HSE06 run on 4H-SiC [P63mc], Cr on Si's site, 4H polytype, charge -2, spin 2, on the quasi-cubic site of Si, about C3v symmetry, nucleus: C with 3 Si at 1.81 to 1.83 Å and 1 Cr at 2.07 Å, 2.07 Å from the atom with the most spin, mean of 3 alike finished: isotropic ¹³C hyperfine coupling constant = -10.2 MHz, dipolar ¹³C hyperfine coupling constant T (A∥ = a_iso + 2T) = -0.70 MHz, site spin magnetisation (Voronoi-cell integration) = 0.018 electrons, s-projected spin magnetization within the atom's PAW sphere = -0.006 electrons, net p-electron spin within the atom's projector augmented-wave sphere = -0.020 electrons